Crystal & Space group & Theory & Result \\
\hline
Sn2GeBr6 & No. 164 & r²SCAN+rVV10 & conduction-band density-of-states effective mass 0.77 mₑ; electron effective density of states (Nc) at 300 K 1.7e+19 cm^-3; energy of the next conduction band above the lowest one 0.53 eV; effective mass (holes) 3.4 mₑ; effective hole mass for density of states calculations 5.0 mₑ; valence band effective density of states Nv at 300 K 2.8e+20 cm^-3 \\
V6IrGa & No. 200 & r2SCAN & reflectivity for light of wavelength 450 nm 61 %; reflectivity for light of wavelength 550 nm 64 %; reflectivity for light of wavelength 633 nm 64 %; reflectivity for light of wavelength 650 nm 64 % \\
KHfS3 & C2/c & r²SCAN+rVV10 & cohesive energy including spin-orbit coupling 4.86 eV atom⁻¹ \\
ZnSn(SO4)2 & No. 148 & r2SCAN & electric field gradient (EFG) Vzz at sulfur nuclei -0.071 ×10²¹ V/m²; S quadrupolar asymmetry parameter ηQ 0.00; magnitude of the S quadrupole coupling constant 0.119 MHz; maximum sulfur nuclear quadrupole resonance (NQR) frequency 0.060 MHz \\
Y2Co3Ru3B4 & No. 10 & r2SCAN & Y 4d orbital occupancy per atom 2.1; occupied Y 4d band centre relative to EF -2.58 eV; Co 3d orbital occupancy per atom 7.8; occupied Co 3d band centre relative to EF -2.10 eV; Ru 4d orbital occupancy per atom 7.3; occupied Ru 4d band centre relative to EF -2.76 eV \\
La4OsPtBr2 & P2/m & r²SCAN+rVV10 & La 5d orbital occupancy per atom 2.0; occupied La 5d band centre relative to EF -2.42 eV; La 4f orbital occupancy per atom 0.2; occupied La 4f band centre relative to EF -2.31 eV; Os 5d orbital occupancy per atom 7.1; occupied Os 5d band centre relative to EF -2.05 eV \\
Mn3Ni12Sn & P4/mmm & r2SCAN & calculated band gap with SOC 0.00 eV \\
Ni2Sb & No. 129 & r2SCAN & average Ni Bader charge -0.11 e; average Sb Bader charge 0.22 e \\
Y2AuSn & No. 11 & r2SCAN & G-modulus 36.4 GPa; Young's modulus E 94.4 GPa; Poisson coefficient 0.30; crystallographic density Dx 7.87 g/cm^3; bulk modulus of elasticity 77.0 GPa; A^U 1.0 \\
Gd3Au3Bi4 & No. 220 & r²SCAN+rVV10 & E_hull 0.0 meV/atom; cohesive energy 4.22 eV atom⁻¹; crystallographic density Dx 12.24 g/cm^3; formation energy with SOC -0.746 eV atom⁻¹ \\
aluminum trifluoride & No. 63 & r2SCAN & splitting of the top two valence bands 0.01 eV \\
Ti5Co4Ga & No. 123 & r2SCAN & ε″ (interband, 3 eV) 25; ε″ (interband, 5 eV) 9.4 \\